compound & symmetry & method & N(E) within ~0.4 eV of E_F [states/eV per atom] \\
\hline
ZnTi₄ & I4/mmm & hybrid DFT (HSE06) & 0.788 \\